DFT results

compound; system; method; remark; result
bare W(110); inhibitor layer of 1,2-ethanedithiol (bound by ethanedithiol → C2H5S2* + ½ H2), 1.48 nm² cell, 0.7 molecules per nm²; r²SCAN+rVV10; -; electron work function 3.96 eV
amorphous SiO2 surface bearing 4.1 OH groups per nm²; "reaction C7H5O2* + H* → PhCOOH at a full inhibitor layer of benzoic acid (bound by PhCOOH + OH* → C7H5O2* + H2O; 3.4 per nm²), surface cell area 1.45 nm²"; transition-state theory on rev-vdW-DF2//r²SCAN+rVV10; "r2SCAN+rVV10 missed its lab check on layers' densities and losses; one patch of a glass that a learned potential made; the slab has a lower form; with estimated vibrations"; "Arrhenius activation energy for desorption of the gaseous product at 250 °C 0.69 eV; 250 °C desorption rate constant of the gaseous product, as log10(k/s⁻¹) 10.7"
(2×1) oxygen-covered Mo(110) surface (½ ML in threefold sites); "reaction C4H9S* → C4H8 + S* + H* at a full inhibitor layer of butanethiol (bound by BuSH → C4H9S* + ½ H2; 5.0 per nm²), surface cell area 1.82 nm²"; RPBE//r²SCAN+rVV10; r2SCAN+rVV10 missed its lab check on layers' densities and losses; "activation barrier 1.59 eV; reaction energy before product desorption 0.50 eV; ΔE_r (gaseous product desorbed) -0.26 eV; by-product desorption energy -0.77 eV"
amorphous Al2O3 with 7.2 OH per nm²; "H2 adsorbed on a full inhibitor layer of 1-octanethiol (bound by OctSH + OH* → C8H17S* + H2O; 4.5 per nm²), 1.11 nm² cell, gas at 10 Pa"; transition-state theory on ωB97M-V//r²SCAN+rVV10; "r2SCAN+rVV10 missed its lab check on layers' densities and losses; one patch of a glass that a learned potential made; the slab has a lower form"; base-10 logarithm of the equilibrium fractional coverage of the intact adsorbate at 250 °C, without reactions -8.7
Ru(0001) (clean surface); "reaction C6H9* + H2 → BuCCH + H* at a full inhibitor layer of 1-hexyne (bound by BuCCH → C6H9* + ½ H2; 6.3 per nm²), surface cell area 1.57 nm²"; rev-vdW-DF2//r²SCAN+rVV10; r2SCAN+rVV10 missed its lab check on layers' densities and losses; "final-state energy with products adsorbed, relative to reactants at infinite separation -0.25 eV; reaction energy including product desorption, relative to the separated reactants 1.33 eV; by-product desorption energy 1.58 eV"
clean (100)-oriented TiN surface; "reaction [C6H5O3P]H* + Ru(EtCp)2 → [C6H5O3P]Ru(EtCp)* + EtCpH (Ru(EtCp)2 = bis(ethylcyclopentadienyl)ruthenium) at a full inhibitor layer of phenylphosphonic acid (bound by PhPO3H2 → PC6H6O3* + ½ H2; 4.5 per nm²), surface cell area 1.78 nm²"; optB88-vdW//r²SCAN+rVV10; "not checked against measurements; from a constrained structure, not a true saddle"; apparent activation energy relative to the separated reactants 6.31 eV
amorphous WO3 with 4.1 OH per nm² (a model of tungsten's native oxide), carrying the product of O-H* + Ru(acac)3 → O-Ru(acac)2* + Hacac; H2 adsorbed, surface cell area 1.46 nm²; rev-vdW-DF2//r²SCAN+rVV10; "not checked against measurements; one patch of a glass that a learned potential made; the precursor's own reaction is doubtful"; molecular E_ads, negative for exothermic adsorption -0.08 eV
a-MoO3 surface (4.1 OH nm⁻²) representing the native oxide of molybdenum; reaction Mo(C6H6)2 → Mo(C6H6)* + C6H6, A = 1.46 nm², P = 10 Pa; transition-state theory on optB88-vdW//r²SCAN+rVV10; "r2SCAN+rVV10 missed its lab check on sticking probabilities; a higher saddle may lie on the way; a lower path may exist; a structure isn't fully relaxed; from a constrained structure, not a true saddle; its electronic state is in doubt; one patch of a glass that a learned potential made; other bonds change too; the path was followed in a higher electronic state; with estimated vibrations"; "base-10 logarithm of the per-site net rate in s⁻¹ at 150 °C, assuming no competing reactions 3.0; base-10 logarithm of the per-site net rate in s⁻¹ at 250 °C, assuming no competing reactions 4.1; base-10 logarithm of the per-site net rate in s⁻¹ at 350 °C, assuming no competing reactions 4.1; base-10 logarithm of the per-site net rate in s⁻¹ at 450 °C, assuming no competing reactions 4.1"
Pt(111) (clean surface); "reaction [C4H7O]* + MoCl5 → Cl* + [C4H7O]MoCl4* at a full inhibitor layer of butanal (bound by butanal → C4H7O* + ½ H2; 5.4 per nm²), A = 1.67 nm², P = 10 Pa"; transition-state theory on r²SCAN+rVV10; "not checked against measurements; an unconfirmed saddle; the adsorbed precursor is ionized, so this holds only at about one per cell; the reference layer relaxed to a lower form; with estimated vibrations"; "log10 A (s⁻¹), reaction from the adsorbed state, 400 °C 11.9; decadic logarithm of the rate coefficient in s⁻¹ for reaction out of the adsorbed state at 400 °C 0.9"
Rh(111) (clean surface); "reaction Ru(EtCp)2 → Ru(EtCp)* + EtCp* (Ru(EtCp)2 = bis(ethylcyclopentadienyl)ruthenium) at a full inhibitor layer of (dimethylamino)trimethylsilane (bound by SiMe3(NMe2) → SiC5H14N* + ½ H2; 2.0 per nm²), less one molecule per cell,, surface cell area 0.99 nm²"; rev-vdW-DF2//r²SCAN+rVV10; "not checked against measurements; crowded by its periodic images; from a constrained structure, not a true saddle; its electronic state is in doubt; r2SCAN+rVV10's magnetism here may be an artefact"; activation energy E_a referenced to the adsorbed state 1.18 eV
Cu(111) (clean surface); "reaction [C5H4N]* + HfCp2Me2 → Me* + [C5H4N]Hf(C5H5)2Me* (HfCp2Me2 = bis(cyclopentadienyl)dimethylhafnium) at a full inhibitor layer of pyridine (bound by pyridine → C5H4N* + ½ H2; 4.7 per nm²), less one molecule per cell,, A = 1.48 nm², P = 10 Pa"; transition-state theory on r²SCAN+rVV10; "not checked against measurements; an unconfirmed saddle; with estimated vibrations"; "log10 A (s⁻¹), reaction from the adsorbed state, 250 °C 12.0; decadic logarithm of the rate coefficient in s⁻¹ for reaction out of the adsorbed state at 250 °C -12.5"
Si(100)-(2×1) with one Si–OH and one Si–H per dimer and all Si–OH sites along the same edge of the row; reaction O-H* + HfCp(NMe2)3 → O-Hf(C5H5)(NMe2)2* + HNMe2 (HfCp(NMe2)3 = (cyclopentadienyl)tris(dimethylamido)hafnium), A = 1.18 nm², P = 10 Pa; transition-state theory on optB88-vdW//r²SCAN+rVV10; r2SCAN+rVV10 missed its lab check on sticking probabilities; "base-10 logarithm of the per-site net rate in s⁻¹ at 150 °C, assuming no competing reactions 4.1; base-10 logarithm of the per-site net rate in s⁻¹ at 250 °C, assuming no competing reactions 4.1; base-10 logarithm of the per-site net rate in s⁻¹ at 350 °C, assuming no competing reactions 4.0; base-10 logarithm of the per-site net rate in s⁻¹ at 450 °C, assuming no competing reactions 3.9"
amorphous HfO2 with 6.7 OH per nm²; "reaction Hf(NMe2)4 → HfC8H24N4(H)* (in which the surface's O-H bond parts, with what it took from the surface in brackets; Hf(NMe2)4 = tetrakis(dimethylamido)hafnium) at a full inhibitor layer of CF3C2H4SH (bound by CF3C2H4SH + OH* → C3H4SF3* + H2O; 3.3 per nm²), 1.19 nm² cell"; optB88-vdW//r²SCAN+rVV10; "not checked against measurements; one patch of a glass that a learned potential made"; final-state energy with products adsorbed, relative to reactants at infinite separation -1.71 eV
β-Si3N4(0001) with Si-H and NH surface densities of 6.0 and 6.0 nm⁻²; reaction Si-H* + MoF6 → Si-F* + MoHF5, A = 1.50 nm², P = 10 Pa; transition-state theory on HSE06-D3(BJ)//r²SCAN+rVV10; r2SCAN+rVV10 missed its lab check on sticking probabilities; "log10 of the rate constant of the reverse reaction in s⁻¹ at 250 °C -0.8; log10 of the reactive sticking probability at 250 °C -8.7"
theta-TaN(0001), NH-terminated, with NH filling all sites of the next N layer; bis(ethylcyclopentadienyl)ruthenium adsorbed, A = 0.89 nm², P = 10 Pa; transition-state theory on r²SCAN+rVV10; "not checked against measurements; a structure isn't fully relaxed; crowded by its periodic images"; base-10 logarithm of the equilibrium fractional coverage of the intact adsorbate at 250 °C, without reactions -4.3
bare Ta(110); "reaction Ru(EtCp)2 → C14H17Ru* + H* (by C-H scission; Ru(EtCp)2 = bis(ethylcyclopentadienyl)ruthenium), 1.23 nm² cell, gas at 10 Pa"; transition-state theory on rev-vdW-DF2//r²SCAN+rVV10; "this method missed its lab check on sticking probabilities; the adsorbed molecule has a nearly broken bond; with estimated vibrations"; "Arrhenius parameter E_a for the rate constant from the adsorbed state at 250 °C 0.83 eV; decadic logarithm of the rate coefficient in s⁻¹ for reaction out of the adsorbed state at 250 °C 6.1"